Relaxed structures from a DFT study of interstitial Cu at the P core of the Lomer edge dislocation in GaP (F-43m)

They can include metastable forms and reference structures, such as a clean host or a free molecule. Learned potentials proposed many of the starting structures, and made any amorphous part.

The defect in the dipole's cell (CuGa280P280, charge -3), relaxed in r2SCAN:
561
Lattice="19.1433 -19.3605 -1.9294 19.1434 19.3605 1.9258 0 0 15.4207" pbc="T T T"
Ga 19.22 -17.267 0.024
P 21.227 -15.899 0.008
P 17.436 -15.809 0.034
Ga 19.668 -11.768 0.005
Ga 23.502 -11.808 0.002
Ga 15.91 -11.683 0.004
Ga 12.143 -11.524 0
P 25.495 -10.47 0
P 21.602 -10.388 0.002
P 10.205 -10.264 0.002
P 14.075 -10.273 0.002
P 17.821 -10.343 0.003
Ga 8.29 -6.422 0.002
Ga 12.118 -6.423 0.001
Ga 15.874 -6.318 0.002
Ga 19.6 -6.224 0.001
Ga 23.46 -6.213 -0.001
Ga 27.4 -6.148 -0.004
Ga 31.353 -6.13 -0.013
P 10.205 -5.17 0.001
P 6.454 -5.03 0.002
P 13.955 -5.033 0.001
P 17.658 -4.847 0.001
P 21.473 -4.832 0
P 25.359 -4.792 -0.003
P 29.34 -4.71 -0.009
Ga 9.005 -1.2 0.001
Ga 11.422 -1.202 0.001
Ga 27.957 -1.055 -0.009
Ga 30.438 -1.11 0.03
Ga 5.352 -0.793 0.003
Ga 15.084 -0.795 0.001
Ga 1.535 -0.709 0.008
Ga 18.936 -0.707 0
Ga 22.874 -0.586 0
Ga 36.058 -0.559 0.039
P 33.317 -4.766 0.077
Ga 33.319 -1.508 0.182
P 18.799 -18.624 1.931
Ga 21.415 -14.544 1.938
P 23.42 -13.201 1.931
P 19.568 -13.119 1.944
P 15.838 -12.999 1.936
Ga 10.204 -8.974 1.929
Ga 14.066 -8.979 1.929
Ga 17.826 -9.003 1.931
Ga 21.606 -9 1.93
Ga 25.491 -9.036 1.927
P 8.27 -7.712 1.929
P 12.14 -7.713 1.929
P 15.946 -7.634 1.93
P 19.692 -7.596 1.929
P 23.535 -7.621 1.928
P 27.414 -7.592 1.927
Ga 10.209 -3.89 1.929
Ga 6.576 -3.721 1.93
Ga 13.841 -3.724 1.929
Ga 17.471 -3.486 1.927
Ga 21.303 -3.441 1.92
Ga 25.227 -3.371 1.91
Cu 33.44 -3.356 1.93
P 8.454 -2.437 1.929
P 11.966 -2.439 1.93
P 4.924 -2.131 1.928
P 15.497 -2.135 1.927
P 19.285 -2.067 1.923
P 23.151 -2.02 1.905
P 35.541 -1.996 1.902
Ga 7.875 1.829 1.931
Ga 12.553 1.826 1.929
Ga 3.913 2.017 1.935
Ga 16.52 2.012 1.927
Ga 20.374 2.067 1.921
Ga 24.099 2.146 1.862
Ga 31.024 2.531 1.913
Ga 27.657 2.566 1.92
P 10.213 2.978 1.93
P 6.012 3.33 1.931
P 14.417 3.324 1.929
P 18.356 3.443 1.929
P 22.145 3.536 1.94
P 25.722 3.778 1.937
P 32.961 3.756 1.936
P 29.354 4.081 1.923
Ga 8.277 7.409 1.929
Ga 12.147 7.411 1.927
Ga 16.057 7.554 1.928
Ga 19.883 7.599 1.93
Ga 23.638 7.689 1.927
Ga 27.409 7.84 1.926
P 10.208 8.869 1.929
P 14.063 8.893 1.928
P 17.952 8.977 1.93
P 21.728 9.026 1.928
P 25.478 9.092 1.928
Ga 23.674 13.049 1.927
Ga 16.035 13.172 1.922
Ga 19.932 13.151 1.928
P 18.059 14.535 1.927
P 21.89 14.517 1.929
Ga 17.616 -14.482 1.957
Ga 29.318 -3.375 2.046
P 27.212 -2.053 1.991
P 31.406 -2.1 1.983
Ga 34.632 2.174 1.951
P 21.474 -4.828 3.849
P 25.359 -4.787 3.847
P 33.326 -4.731 3.779
Ga 1.459 -0.71 3.849
Ga 22.855 -0.67 3.84
Ga 35.865 -0.669 3.809
Ga 26.797 -0.597 3.826
Ga 31.831 -0.645 3.793
P 20.775 0.714 3.847
P 24.657 0.804 3.816
P 34.033 0.786 3.83
P 28.222 1.291 3.847
Ga 29.349 5.341 3.841
Ga 18.228 15.943 3.84
P 20.28 17.302 3.848
Ga 19.17 -17.299 3.856
P 17.36 -15.87 3.86
P 21.189 -15.916 3.859
Ga 19.668 -11.764 3.869
Ga 23.5 -11.809 3.858
Ga 15.906 -11.677 3.86
Ga 12.141 -11.521 3.858
P 25.494 -10.471 3.856
P 21.602 -10.386 3.861
P 10.205 -10.261 3.859
P 14.073 -10.269 3.859
P 17.82 -10.34 3.86
Ga 8.29 -6.421 3.857
Ga 12.118 -6.422 3.857
Ga 15.874 -6.317 3.857
Ga 19.601 -6.221 3.854
Ga 23.46 -6.211 3.855
Ga 27.373 -6.178 3.875
Ga 31.396 -6.15 3.881
P 10.205 -5.169 3.857
P 6.454 -5.03 3.857
P 13.955 -5.032 3.857
P 17.658 -4.847 3.855
P 29.353 -4.801 3.926
Ga 8.997 -1.197 3.856
Ga 11.419 -1.198 3.857
Ga 5.323 -0.793 3.856
Ga 15.094 -0.796 3.854
Ga 18.956 -0.715 3.851
P 7.431 0.509 3.855
P 12.989 0.506 3.855
P 3.525 0.667 3.856
P 16.896 0.661 3.853
P 30.462 1.286 3.857
Ga 10.214 4.446 3.858
Ga 6.163 4.711 3.86
Ga 14.261 4.71 3.856
Ga 18.153 4.808 3.856
Ga 21.95 4.87 3.864
Ga 25.647 5.093 3.853
Ga 33.041 5.079 3.853
P 8.255 5.961 3.857
P 12.168 5.96 3.856
P 16.146 6.154 3.856
P 19.996 6.235 3.862
P 23.71 6.372 3.86
P 27.419 6.562 3.855
P 31.28 6.56 3.857
Ga 10.223 10.323 3.859
Ga 14.068 10.339 3.854
Ga 17.933 10.376 3.857
Ga 21.717 10.369 3.855
Ga 25.483 10.386 3.855
P 23.605 11.731 3.855
P 12.142 11.781 3.858
P 16.012 11.753 3.857
P 19.853 11.773 3.854
Ga 22.087 15.881 3.855
Ga 33.457 -3.438 5.733
P 18.773 -18.648 5.782
Ga 21.397 -14.556 5.784
Ga 17.576 -14.521 5.788
P 23.406 -13.211 5.781
P 19.54 -13.144 5.786
P 15.832 -13.001 5.788
Ga 10.204 -8.971 5.786
Ga 14.065 -8.976 5.786
Ga 17.825 -8.999 5.785
Ga 21.606 -8.996 5.785
Ga 25.482 -9.049 5.789
P 8.27 -7.709 5.785
P 12.139 -7.71 5.785
P 15.945 -7.631 5.785
P 19.692 -7.593 5.783
P 23.535 -7.62 5.783
P 27.406 -7.611 5.794
Ga 10.205 -3.889 5.784
Ga 6.57 -3.719 5.784
Ga 13.839 -3.722 5.784
Ga 17.471 -3.487 5.782
Ga 21.298 -3.454 5.778
Ga 25.235 -3.385 5.772
Ga 29.359 -3.27 5.771
P 8.449 -2.436 5.784
P 11.962 -2.438 5.785
P 4.912 -2.133 5.783
P 15.498 -2.135 5.783
P 19.289 -2.069 5.78
P 23.153 -2.036 5.776
P 31.536 -1.96 5.77
P 35.53 -2.033 5.757
P 27.156 -1.942 5.773
Ga 7.86 1.825 5.784
Ga 12.558 1.824 5.782
Ga 3.883 2.009 5.785
Ga 16.534 2.007 5.781
Ga 20.397 2.053 5.777
Ga 24.181 2.102 5.761
Ga 34.514 2.09 5.763
Ga 27.696 2.562 5.777
Ga 30.999 2.559 5.779
P 10.21 2.973 5.782
P 5.992 3.323 5.783
P 14.427 3.32 5.781
P 18.377 3.435 5.78
P 22.195 3.492 5.779
P 25.754 3.768 5.781
P 32.944 3.761 5.785
P 29.348 4.11 5.782
Ga 8.276 7.407 5.785
Ga 12.15 7.409 5.784
Ga 16.06 7.552 5.784
Ga 19.886 7.597 5.788
Ga 23.64 7.693 5.785
Ga 27.411 7.842 5.782
P 10.209 8.863 5.783
P 14.066 8.891 5.782
P 17.954 8.976 5.784
P 21.728 9.028 5.784
P 25.479 9.095 5.783
Ga 23.674 13.05 5.782
Ga 16.034 13.186 5.782
Ga 19.931 13.155 5.776
P 18.058 14.541 5.766
P 21.889 14.518 5.78
Ga 19.162 -17.306 7.71
P 17.355 -15.875 7.716
P 21.182 -15.921 7.709
Ga 19.662 -11.77 7.705
Ga 23.491 -11.819 7.706
Ga 15.906 -11.678 7.714
Ga 12.142 -11.522 7.716
P 25.485 -10.489 7.705
P 21.597 -10.391 7.706
P 10.205 -10.262 7.712
P 14.072 -10.269 7.713
P 17.819 -10.341 7.711
Ga 8.289 -6.42 7.713
Ga 12.118 -6.421 7.713
Ga 15.873 -6.316 7.713
Ga 19.599 -6.223 7.711
Ga 23.459 -6.215 7.709
Ga 27.379 -6.154 7.705
Ga 31.329 -6.16 7.703
P 10.204 -5.168 7.713
P 6.454 -5.028 7.712
P 13.955 -5.031 7.713
P 17.659 -4.845 7.711
P 21.474 -4.831 7.71
P 25.36 -4.783 7.707
P 33.332 -4.783 7.71
P 29.348 -4.695 7.702
Ga 8.993 -1.196 7.711
Ga 11.416 -1.197 7.712
Ga 5.313 -0.796 7.711
Ga 15.095 -0.796 7.71
Ga 1.447 -0.72 7.709
Ga 18.956 -0.719 7.71
Ga 22.846 -0.678 7.708
Ga 35.842 -0.694 7.694
Ga 26.788 -0.599 7.704
Ga 31.901 -0.613 7.701
P 7.422 0.507 7.711
P 12.99 0.505 7.71
P 3.511 0.661 7.712
P 16.899 0.659 7.709
P 20.777 0.709 7.709
P 24.663 0.784 7.708
P 34.028 0.776 7.713
P 28.226 1.284 7.709
P 30.467 1.278 7.71
Ga 10.211 4.44 7.71
Ga 6.152 4.705 7.711
Ga 14.267 4.704 7.709
Ga 18.165 4.8 7.709
Ga 21.975 4.845 7.709
Ga 25.655 5.082 7.71
Ga 33.04 5.075 7.714
Ga 29.347 5.35 7.712
P 8.248 5.952 7.708
P 12.169 5.952 7.708
P 16.155 6.146 7.707
P 20.014 6.219 7.709
P 23.719 6.364 7.71
P 27.416 6.563 7.712
P 31.281 6.559 7.713
Ga 10.215 10.303 7.715
Ga 14.078 10.317 7.718
Ga 17.94 10.369 7.71
Ga 21.718 10.372 7.708
Ga 25.484 10.389 7.71
P 16.017 11.743 7.704
P 23.606 11.733 7.71
P 12.147 11.75 7.719
P 19.854 11.776 7.705
Ga 18.239 15.911 7.692
Ga 22.075 15.878 7.707
P 20.259 17.296 7.704
P 18.79 -18.635 9.642
Ga 17.605 -14.495 9.626
Ga 21.409 -14.549 9.63
P 23.414 -13.207 9.634
P 19.559 -13.128 9.63
P 15.836 -13.002 9.639
Ga 25.476 -9.056 9.624
Ga 10.204 -8.974 9.641
Ga 14.066 -8.978 9.641
Ga 17.825 -9.003 9.64
Ga 21.601 -9.003 9.635
P 8.27 -7.712 9.64
P 12.139 -7.712 9.64
P 15.945 -7.633 9.64
P 19.691 -7.595 9.639
P 23.531 -7.626 9.633
P 27.399 -7.619 9.614
Ga 10.204 -3.888 9.64
Ga 6.569 -3.719 9.64
Ga 13.839 -3.722 9.64
Ga 17.471 -3.487 9.639
Ga 21.297 -3.454 9.641
Ga 25.232 -3.388 9.641
Ga 33.46 -3.402 9.643
Ga 29.348 -3.277 9.631
P 8.448 -2.436 9.639
P 11.962 -2.437 9.639
P 4.91 -2.133 9.64
P 15.498 -2.135 9.639
P 19.289 -2.069 9.64
P 23.152 -2.036 9.642
P 31.531 -1.955 9.645
P 35.535 -2.037 9.64
P 27.153 -1.944 9.638
Ga 7.857 1.823 9.638
Ga 12.558 1.823 9.638
Ga 3.879 2.007 9.639
Ga 16.535 2.006 9.638
Ga 20.397 2.053 9.641
Ga 27.696 2.559 9.642
Ga 30.998 2.552 9.642
P 10.209 2.971 9.637
P 5.989 3.321 9.638
P 14.427 3.319 9.637
P 18.377 3.434 9.637
P 22.195 3.492 9.639
P 25.755 3.767 9.639
P 32.94 3.758 9.644
P 29.349 4.106 9.642
Ga 8.271 7.395 9.636
Ga 12.149 7.396 9.636
Ga 16.068 7.54 9.636
Ga 19.89 7.594 9.631
Ga 23.64 7.692 9.634
Ga 27.41 7.843 9.64
P 10.206 8.848 9.635
P 14.072 8.872 9.635
P 17.957 8.97 9.633
P 21.729 9.028 9.633
P 25.479 9.095 9.637
Ga 16.087 13.142 9.633
Ga 19.944 13.143 9.634
Ga 23.675 13.05 9.637
P 18.07 14.535 9.631
P 21.889 14.519 9.637
Ga 24.18 2.102 9.655
Ga 34.51 2.087 9.662
Ga 19.214 -17.27 11.549
Ga 27.355 -6.196 11.534
Ga 31.332 -6.193 11.542
P 29.33 -4.813 11.476
P 12.145 11.745 11.547
P 21.222 -15.902 11.56
P 17.419 -15.827 11.551
Ga 19.666 -11.77 11.564
Ga 23.499 -11.812 11.563
Ga 15.909 -11.683 11.569
Ga 12.143 -11.524 11.571
P 25.492 -10.474 11.561
P 21.6 -10.39 11.564
P 10.205 -10.264 11.568
P 14.075 -10.272 11.568
P 17.82 -10.343 11.567
Ga 8.289 -6.422 11.567
Ga 12.118 -6.423 11.568
Ga 15.873 -6.318 11.567
Ga 19.599 -6.223 11.568
Ga 23.454 -6.217 11.561
P 10.205 -5.169 11.567
P 6.454 -5.03 11.567
P 13.955 -5.033 11.566
P 17.658 -4.847 11.567
P 21.472 -4.829 11.57
P 25.353 -4.792 11.566
P 33.323 -4.788 11.568
Ga 8.996 -1.197 11.567
Ga 11.418 -1.197 11.567
Ga 5.319 -0.795 11.568
Ga 15.093 -0.796 11.567
Ga 1.457 -0.715 11.574
Ga 18.955 -0.715 11.57
Ga 22.853 -0.671 11.578
Ga 35.859 -0.68 11.582
Ga 26.789 -0.598 11.583
Ga 31.85 -0.636 11.613
P 7.427 0.509 11.567
P 12.989 0.506 11.566
P 3.52 0.665 11.569
P 16.896 0.661 11.567
P 20.775 0.713 11.572
P 24.655 0.804 11.601
P 34.032 0.778 11.606
P 28.22 1.285 11.574
P 30.462 1.279 11.571
Ga 10.211 4.439 11.563
Ga 6.157 4.706 11.563
Ga 14.263 4.704 11.564
Ga 18.157 4.804 11.564
Ga 21.952 4.868 11.555
Ga 25.648 5.092 11.566
Ga 33.041 5.074 11.576
Ga 29.348 5.342 11.58
P 8.25 5.952 11.564
P 12.167 5.951 11.564
P 16.149 6.147 11.564
P 19.999 6.232 11.556
P 23.711 6.371 11.559
P 27.418 6.562 11.565
P 31.28 6.557 11.568
Ga 10.207 10.295 11.558
Ga 14.078 10.308 11.556
Ga 17.947 10.361 11.563
Ga 21.721 10.366 11.564
Ga 25.483 10.386 11.566
P 16.019 11.739 11.564
P 23.605 11.732 11.565
P 19.857 11.772 11.564
Ga 18.245 15.903 11.567
Ga 22.075 15.876 11.566
P 20.258 17.294 11.569
Ga 29.282 -3.392 13.353
P 27.201 -2.055 13.417
P 31.36 -2.086 13.444
P 18.927 -18.582 13.494
Ga 17.608 -14.495 13.498
Ga 21.416 -14.544 13.494
P 23.421 -13.201 13.493
P 19.563 -13.127 13.495
P 15.838 -13.004 13.496
Ga 10.204 -8.974 13.495
Ga 14.067 -8.98 13.495
Ga 17.826 -9.004 13.495
Ga 21.605 -9.001 13.493
Ga 25.487 -9.041 13.491
P 8.269 -7.712 13.495
P 12.14 -7.714 13.495
P 15.946 -7.634 13.495
P 19.691 -7.596 13.494
P 23.533 -7.622 13.491
P 27.41 -7.598 13.488
Ga 10.207 -3.89 13.495
Ga 6.574 -3.722 13.494
Ga 13.841 -3.724 13.494
Ga 17.47 -3.486 13.494
Ga 21.301 -3.442 13.5
Ga 25.219 -3.376 13.503
P 8.452 -2.437 13.494
P 11.965 -2.439 13.493
P 4.921 -2.131 13.497
P 15.496 -2.135 13.495
P 19.284 -2.067 13.497
P 23.148 -2.02 13.513
P 35.566 -2.002 13.519
Ga 7.872 1.827 13.493
Ga 12.552 1.825 13.493
Ga 3.908 2.015 13.492
Ga 16.52 2.011 13.493
Ga 20.375 2.066 13.499
Ga 34.609 2.149 13.513
Ga 31.017 2.535 13.512
Ga 27.655 2.564 13.501
P 10.212 2.975 13.493
P 6.008 3.327 13.493
P 14.418 3.322 13.493
P 18.357 3.442 13.493
P 22.145 3.536 13.48
P 25.721 3.777 13.482
P 32.958 3.751 13.495
P 29.349 4.082 13.498
Ga 8.271 7.401 13.489
Ga 12.147 7.402 13.489
Ga 16.06 7.547 13.49
Ga 19.888 7.594 13.489
Ga 23.639 7.688 13.492
Ga 27.409 7.84 13.495
P 10.204 8.855 13.489
P 14.064 8.883 13.49
P 17.955 8.97 13.49
P 21.729 9.026 13.491
P 25.478 9.092 13.493
Ga 23.675 13.048 13.493
Ga 16.083 13.146 13.497
Ga 19.943 13.142 13.495
P 18.07 14.534 13.499
P 21.891 14.517 13.495
Ga 33.43 -3.422 13.559
Ga 24.098 2.146 13.557
P 7.448 0.512 15.422
P 12.983 0.508 15.422
P 3.57 0.676 15.424
P 16.879 0.664 15.421
P 20.742 0.72 15.42
P 24.641 0.874 15.419
P 28.183 1.312 15.421
P 30.441 1.278 15.42
Ga 10.213 4.445 15.421
Ga 6.164 4.711 15.422
Ga 14.259 4.709 15.421
Ga 18.15 4.809 15.42
Ga 21.946 4.871 15.42
Ga 25.65 5.084 15.42
Ga 33.044 5.069 15.425
Ga 29.348 5.336 15.422
P 8.255 5.961 15.422
P 12.166 5.959 15.421
P 16.144 6.154 15.421
P 19.993 6.237 15.421
P 23.712 6.368 15.42
P 27.419 6.558 15.421
P 31.281 6.552 15.422
Ga 10.21 10.307 15.413
Ga 14.067 10.324 15.415
Ga 17.941 10.364 15.418
Ga 21.719 10.366 15.421
Ga 25.483 10.385 15.421
P 16.016 11.737 15.42
P 23.605 11.731 15.421
P 12.133 11.759 15.417
P 19.855 11.771 15.423
Ga 18.253 15.922 15.43
Ga 22.086 15.877 15.423
P 20.279 17.303 15.431
P 34.246 0.927 15.459
